Calculated properties

Compound	Space group	System	Theory	Remark	Result
YScAgZn	F-43m	(110) surface, 9.8 Å film	r²SCAN	-	density of states within about 0.2 eV of the Fermi energy 0.706 states/eV per atom
(110)-oriented NbPdGa surface	I4mm	8.2 Å thick	TM	-	density of states within about 0.2 eV of the Fermi energy 0.675 states/eV per atom
(110)-oriented TaCo4Al5 surface	P4/mmm	6.0 Å thick	mBEEF	-	density of states within about 0.2 eV of the Fermi energy 0.824 states/eV per atom
La3GaO	C2/m	-	HSE	-	density of states within about 0.2 eV of the Fermi energy 0.621 states/eV per atom
(100)-oriented YFeB surface	P4/nmm	12.3 Å thick	HSE	-	density of states within about 0.2 eV of the Fermi energy 0.380 states/eV per atom; spin polarisation in the vicinity of the Fermi level 12.25 %; maximum spin magnetic moment on a single atom 2.529 Bohr magnetons
DyHg	Pm-3m	-	LDA+U	-	density of states within about 0.2 eV of the Fermi energy 4.519 states/eV per atom; Fermi-surface average of v_F 0.947 10⁵ m/s; spin polarisation in the vicinity of the Fermi level -84.15 %; maximum spin magnetic moment on a single atom 4.626 Bohr magnetons
V5Al2	C2/m	-	r²SCAN	-	density of states within about 0.2 eV of the Fermi energy 1.036 states/eV per atom
(10-10)-oriented La6AlTe2 surface	P-62m	22.4 Å thick	HISS	-	density of states within about 0.2 eV of the Fermi energy 0.986 states/eV per atom
(110)-oriented Ca5ZnIn4 surface	P4/mmm	8.0 Å thick	LDA	doubtful: the cells may differ in a second way, such as a distortion that only some of them made, so their differences needn't come from the stated change	density of states within about 0.2 eV of the Fermi energy 0.735 states/eV per atom
(010)-oriented PrRuSi2 surface	P2_1/m	4.1 Å thick	GGA-PBEsol	-	density of states within about 0.2 eV of the Fermi energy 2.079 states/eV per atom; spin polarisation in the vicinity of the Fermi level 63.17 %; maximum spin magnetic moment on a single atom 2.163 Bohr magnetons
Y4PtZn2Al	R-3m	-	GGA-PBEsol	-	density of states within about 0.2 eV of the Fermi energy 0.525 states/eV per atom; G_Hill 37.76 GPa; E_VRH 97.65 GPa; elastic stiffness constant C11 131.1 GPa; elastic stiffness constant C12 58.36 GPa; elastic stiffness constant C13 44.04 GPa
Ca4PtAu	C2/c	(001) surface, 5.5 Å film	WC	-	density of states within about 0.2 eV of the Fermi energy 0.560 states/eV per atom
(110)-oriented Ti4Ga5Sn surface	P4/m	9.0 Å thick	GGA-PBEsol	-	density of states within about 0.2 eV of the Fermi energy 0.916 states/eV per atom
IrNi5Zn4	P4/mmm	(101) surface, 7.8 Å film	HSE	-	density of states within about 0.2 eV of the Fermi energy 0.360 states/eV per atom
(11-20)-oriented Ti3VC2Sb2 surface	P3m1	8.0 Å thick	r²SCAN	-	density of states within about 0.2 eV of the Fermi energy 0.475 states/eV per atom
(100)-oriented LaSnSe surface	I4/mmm	6.3 Å thick	GGA-PBEsol	-	density of states within about 0.2 eV of the Fermi energy 0.613 states/eV per atom
SrY3In2	Pmc21	(110) surface, 4.7 Å film	optPBE-vdW	-	density of states within about 0.2 eV of the Fermi energy 1.262 states/eV per atom
(11-20)-oriented InSnBi surface	P3m1	8.5 Å thick	r²SCAN	doubtful	density of states within about 0.2 eV of the Fermi energy 0.477 states/eV per atom
BaMgIn3	I-4m2	-	GGA-PBEsol	-	density of states within about 0.2 eV of the Fermi energy 0.322 states/eV per atom
CoSe	R-3m	sheet, 2 layers	r²SCAN	-	density of states within about 0.2 eV of the Fermi energy 0.851 states/eV per atom
(100)-oriented Co2Ni3Al2 surface	C2/m	7.5 Å thick	HSE	-	density of states within about 0.2 eV of the Fermi energy 0.206 states/eV per atom; spin polarisation in the vicinity of the Fermi level -10.94 %
MgTaGe	-	film with its surfaces parallel to the (001) planes, thickness ≈ 14 Å, indices referred to the ordered cell, Cd substituted for the outermost Mg	optB88-vdW	-	density of states within about 0.2 eV of the Fermi energy 0.616 states/eV per atom
(100)-oriented SrAgVTe3 surface	P2_1/m	7.6 Å thick	GGA-PBEsol	-	density of states within about 0.2 eV of the Fermi energy 0.542 states/eV per atom; spin polarisation in the vicinity of the Fermi level 96.30 %; maximum spin magnetic moment on a single atom 2.078 Bohr magnetons
Sc5Ni4Zn	P4/mmm	-	r²SCAN	-	density of states within about 0.2 eV of the Fermi energy 0.676 states/eV per atom
(101)-oriented Ti2NbRu3 surface	P4/mmm	8.7 Å thick	r2SCAN+SOC	-	density of states within about 0.2 eV of the Fermi energy 0.641 states/eV per atom
(110)-oriented HfTaC2 surface	P4/nmm	9.0 Å thick	SG4	-	density of states within about 0.2 eV of the Fermi energy 0.214 states/eV per atom
(100)-oriented Y5SiSe5 surface	C2/m	6.1 Å thick	r²SCAN	-	density of states within about 0.2 eV of the Fermi energy 0.249 states/eV per atom
(100)-oriented HfTi2Al2 surface	P4/mbm	11.1 Å thick	HSE	-	density of states within about 0.2 eV of the Fermi energy 0.679 states/eV per atom
IrPt2	-	(10-10) film, about 12 Å thick ({211} on the underlying cubic axes), with Ag for the outermost Pt	r²SCAN	-	density of states within about 0.2 eV of the Fermi energy 1.101 states/eV per atom
(110)-oriented Nb5Pd4As4 surface	I4/m	22.2 Å thick	r²SCAN	-	density of states within about 0.2 eV of the Fermi energy 0.437 states/eV per atom
(100)-oriented Ti3Ga surface	Pmmn	6.9 Å thick	MS-B86bl	-	density of states within about 0.2 eV of the Fermi energy 1.288 states/eV per atom
(0001)-oriented Sc4Rh2Ga surface	R-3m	7.3 Å thick	HISS	-	density of states within about 0.2 eV of the Fermi energy 0.251 states/eV per atom